{"formula": "BeGeN2", "sg": "Pna2_1", "case": "temperature: 300, mass of: Be, mass: 72.6", "xc": "Boltzmann equation in r2SCAN, with Be's mass set to 72.6", "relative coherence contribution to the lattice thermal conductivity at 300 K (BTE, r2SCAN, one element's mass changed) [%]": 0.36, "Γ_4ph/Γ_total of heat-carrying phonons at 300 K (r2SCAN, BTE, mass of one element changed) [%]": 2.4, "mean free path above which phonons carry half of the heat at 300 K (Boltzmann transport equation, r²SCAN, altered mass for one element) [nm]": 200.7, "BTE-calculated LTC along the a axis at 300 K using r2SCAN with one element assigned a different mass [W/mK]": 53.51, "κl,b (300 K, BTE, r2SCAN, mass substitution on one element) [W/mK]": 56.37, "c-axis lattice thermal conductivity at 300 K from the Boltzmann transport equation in r2SCAN with the atomic mass of one element altered [W/mK]": 56.42}
{"formula": "Rh3GaCo2S8", "sg": "R-3m", "xc": "r2SCAN+rVV10", "bulk elastic modulus [GPa]": 107}
{"formula": "Ta2Ti2O9", "sg": "Pmmn", "case": "temperature: 300", "xc": "Boltzmann equation in r2SCAN", "mean κ_lat at T = 300 K obtained by solving the phonon Boltzmann equation with r2SCAN force constants [W/mK]": 5.71, "lattice thermal conductivity along the least conductive direction at 300 K (r2SCAN) [W/mK]": 2.91, "lattice thermal conductivity anisotropy κ_max/κ_min at 300 K (r2SCAN)": 3.1, "mean relative phonon linewidth at 300 K (r2SCAN) [%]": 2.8, "coherence fraction κC/(κP + κC) at 300 K from r2SCAN BTE calculations [%]": 7.53}
{"formula": "A-type Gd2O3", "xc": "DFT-HSE06", "magnetization M [μB/atom]": 0.00}
{"formula": "Ga2AlN3", "sg": "P3m1", "case": "temperature: 300", "xc": "Boltzmann equation in PET-MAD, on a structure that the potential relaxed and DFT didn't", "average phonon thermal conductivity at 300 K from Boltzmann transport with an ML potential [W/mK]": 140.57, "lattice thermal conductivity along the most conductive direction at 300 K from the Boltzmann transport equation with a machine-learned potential [W/mK]": 156.48, "lattice thermal conductivity along the least conductive direction at 300 K (BTE, machine-learned potential) [W/mK]": 108.74, "anisotropy factor κ_lat(max)/κ_lat(min) at T = 300 K from the BTE with MLIP force constants": 1.44, "mean lattice contribution to the thermal conductivity at 300 K with all elements monoisotopic (Boltzmann equation, machine-learnt potential) [W/mK]": 157.49, "MLIP-BTE average phonon linewidth normalized by frequency at 300 K [%]": 0.25}
{"formula": "ScYTe2Se2", "sg": "C2/c", "xc": "DFT-r2SCAN", "bulk elastic modulus [GPa]": 41}
{"formula": "Li5SiSb4", "sg": "C2/m", "xc": "DFT-r2SCAN", "heat of formation [eV atom⁻¹]": -0.36}
{"formula": "GeB2O5", "sg": "C2", "xc": "DFT-r2SCAN", "average sound velocity vm [km/s]": 5.26, "maximum speed of sound in any direction [km/s]": 8.39, "speed of the slowest acoustic mode in its slowest direction [km/s]": 3.75, "Zac (polycrystalline) [MRayl]": 27.9, "minimum lattice thermal conductivity at 300 K (Cahill model) [W/mK]": 1.54}
{"formula": "CuFeSc2", "sg": "Fm-3m", "case": "double counting: fixed, bands: r2scan, kelvin: 600, wavelength: 5000", "xc": "r2SCAN+DMFT at 600 K with a fixed double counting, paramagnetic, from the conductivity under 0.5 eV", "DMFT plasma frequency from the optical conductivity below 0.5 eV [eV]": 4.58}
{"formula": "Lu3InO6", "sg": "R-3", "xc": "DFT-r2SCAN", "bulk elastic modulus [GPa]": 165}
{"formula": "ordered AlSb0.75As0.25", "sg": "P-43m", "xc": "DD-r2SCANH with spin-orbit coupling", "theoretical energy band gap [eV]": 1.40}
{"formula": "GaZnHgCuTe4", "sg": "I-4", "case": "temperature: 900, bands: hse06, carriers: holes, doping: 19", "xc": "AMSET without the carriers' screening of phonons (r2SCAN's bands fitted to HSE06's, with spin-orbit coupling)", "AMSET-calculated hole mobility μh at 900 K [cm²/(V s)]": 28, "hole drift mobility along the second-best axis at T = 900 K from AMSET [cm²/(V s)]": 26, "ratio of POP to total scattering rate for holes in the pristine crystal at T = 900 K [%]": 92, "Fröhlich scattering rate for holes in the pristine material at 900 K [per ps]": 111.7, "AMSET-calculated mobility at 900 K for a hole concentration of 10¹⁹ cm⁻³ [cm²/(V s)]": 25, "electrical conductivity σ computed with AMSET for 10¹⁹ cm⁻³ hole doping at 900 K [S/cm]": 40}
{"formula": "W3Si2O12", "sg": "Pbcn", "xc": "r2SCAN+U", "shear modulus of elasticity [GPa]": 43, "Young's modulus (Y) [GPa]": 112}
{"formula": "LiAl4O8H3", "sg": "R3m", "xc": "DFT-r2SCAN", "static dielectric constant κ": 14.1}
{"formula": "Cu3AgO2", "sg": "R-3m", "case": "temperature: 300", "xc": "derived from AMSET without the carriers' screening of phonons (r2SCAN's bands fitted to HSE06's, with spin-orbit coupling), and from the phonons' Boltzmann equation (r2SCAN+U)", "maximum p-type thermoelectric figure of merit at 600 K (κL scaled from 300 K)": 0.39}
{"formula": "PdNiCs4SbP3", "sg": "Imm2", "xc": "Boltzmann equation in r2SCAN", "coherence fraction κC/(κP + κC) at 300 K from r2SCAN BTE calculations [%]": 39.40, "κL,max/κL,min at 300 K (r2SCAN, BTE)": 1.57, "minimum over directions of the lattice thermal conductivity κl at 300 K from r2SCAN Boltzmann transport [W/mK]": 0.22, "mean relative phonon linewidth at 300 K (BTE, r2SCAN) [%]": 5.03, "lattice thermal conductivity (κxx + κyy + κzz)/3 at 300 K in r2SCAN [W/mK]": 0.29}